1. Sr4InSi3 in No. 25: r²SCAN density of electronic states g(E) within roughly 0.2 eV on either side of the Fermi level 0.237 states/eV per atom
2. MnP-type PdSn, +1.6% strain along [010], no Poisson relaxation: WC density of electronic states g(E) within roughly 0.2 eV on either side of the Fermi level 0.261 states/eV per atom
3. LuHI2 in No. 194, +1.6% axial strain in the [11-20] direction: rev-vdW-DF2 average volume per atom 25 A^3/atom
4. CaCoNiSi2 in No. 82: r²SCAN mass density 4.738 g/cm³, mean NN distance 2.422 Å, lattice constant a 5.538 Å, lattice constant c 19.55 Å
5. NiS2 in No. 186, -2.4% axial strain in the [11-20] direction: HISS calculated electronic band gap 0.0 eV [experiment: unstrained NiS2 (pyrite, Pa-3): band gap = 0.3 eV]
6. C18H15NO2 in No. 4, under 1.5 GPa pressure: DFT-LDA calculated electronic band gap 3.0 eV
7. ZrAlMoN3 in No. 107: r²SCAN average volume per atom 10 A^3/atom
8. MnCo2Al in No. 225, (110) in-plane biaxial strain of +1.6%: PBEsol+DMFT largest paramagnetic-state d-shell local moment at long times 3.228 Bohr magnetons, largest instantaneous d-shell moment m_inst 3.453 Bohr magnetons
9. Sr4AgCu3 in No. 25, -0.5% axial strain in the [100] direction: r²SCAN average volume per atom 29 A^3/atom
10. Cs2LiCoC6N6 in No. 225: GGA-PBEsol mh* (harmonic average over directions) 3.463 m₀
11. rock-salt TiC in No. 225, -0.5% axial strain in the [110] direction: GFN1-xTB (tight binding) E_strained − E_unstrained 0.256 meV/atom, σ (uniaxial, tension positive) -1.798 GPa
12. BaRuN3 in No. 26: PBEsol+DMFT calculated electronic band gap 0.0 eV
13. Ga5N2P2As in Imm2: HSE calculated direct gap Eg,dir 1.332 eV
14. Mn2Sn in No. 189, magnetic moments reversed on every other (0001) plane: MGGAC density of electronic states g(E) within roughly 0.2 eV on either side of the Fermi level 0.533 states/eV per atom, spin polarization near the Fermi level 10.82 %, maximum site-projected spin moment 3.799 Bohr magnetons
15. YCo2Mg3 in No. 191: MACE-MPA-0 (machine-learned potential) (remark: without LO-TO splitting) maximum zone-center phonon frequency (no LO-TO splitting) 396 cm^-1
16. Li3SbO4 in No. 139: vdW-DF2 (remark: without LO-TO splitting) maximum zone-center phonon frequency (no LO-TO splitting) 598 cm^-1
17. MgP2O6 in No. 162, lattice fixed to that of MgAs2O6: r²SCAN calculated direct gap Eg,dir 4.604 eV
18. AsNO2F6 in No. 12, under 1 GPa pressure: HSE06+D3 lattice constant a 8.741 Å, cell length b 5.748 Å, lattice constant c 4.936 Å, mass density 3.147 g/cm³, mean NN distance 1.553 Å, mean As-site bond distance (CN = 6) 1.739 Å
19. Ac2CrAlO6 in No. 123: AM05 (remark: not the ground state) mh* (harmonic average over directions) 1.719 m₀, maximum site-projected spin moment 2.659 Bohr magnetons
20. NbW6Al in No. 123, (001) in-plane biaxial strain of +1.6%: r²SCAN lattice constant a 4.558 Å, lattice constant c 6.267 Å, mass density 15.60 g/cm³, mean NN distance 2.762 Å, d_min(Nb–first shell) 2.759 Å, maximum first-shell Nb–neighbour separation r_max 2.759 Å
21. CaOF in C2/m, +3.6% biaxial strain in the (001) plane: SevenNet-0 (machine-learned potential) E_strained − E_unstrained 11.82 meV/atom, average in-plane stress (σxx + σyy)/2 (tensile > 0) 3.723 GPa
22. Cd6S2Se3Te in No. 6: HSE06@PBE calculated direct gap Eg,dir 1.078 eV
23. NiAs-type TiTe in P63/mmc, at 1.5 GPa: HSE calculated electronic band gap 0.0 eV
24. Rh4Zn3Sb in No. 139: PET-MAD-S 1.6 (machine-learned potential) average volume per atom 14 A^3/atom
25. NbTaS2Se2 in No. 12: r²SCAN+D3(BJ) mass density 6.593 g/cm³, mean NN distance 2.509 Å, lattice constant a 13.57 Å, cell length b 3.426 Å, lattice constant c 5.922 Å, lattice angle β of the conventional cell 114.8 °
26. WAlO4 in C2/m: r²SCAN-L (remark: doubtful) mh* (harmonic average over directions) 5.826 m₀
27. Co2Au2GaSb in No. 187: GGA-PBEsol density of electronic states g(E) within roughly 0.2 eV on either side of the Fermi level 0.780 states/eV per atom
28. Y2Si2O7 in No. 227: MACE-MPA-0 (machine-learned potential) speed of sound (longitudinal, polycrystalline) 8.739 km s⁻¹, polycrystalline transverse sound velocity 4.868 km s⁻¹, Debye characteristic temperature from elastic data 738.9 K
29. NaNbWO6 in No. 113, (001) in-plane biaxial strain of -1%: DD-RSH-CAM calculated electronic band gap 5.0 eV
30. CaMgCu4O6 in No. 25: PET-OMat-S (machine-learned potential) shear modulus (VRH average) 39.23 GPa, Young's modulus (Voigt–Reuss–Hill average) 101.6 GPa, Poisson's ratio νH in the Hill approximation 0.295, speed of sound (longitudinal, polycrystalline) 5.185 km s⁻¹, polycrystalline transverse sound velocity 2.795 km s⁻¹, Debye characteristic temperature from elastic data 412.4 K
31. Fe12Ga2SiGe in No. 139, ferromagnetic: r²SCAN (remark: doubtful: it includes the strain energy of another functional's geometry) E_f -0.1 eV/atom
32. CSi5 in No. 155, (0001) in-plane biaxial strain of +0.5%: Tersoff (force field) average volume per atom 16 A^3/atom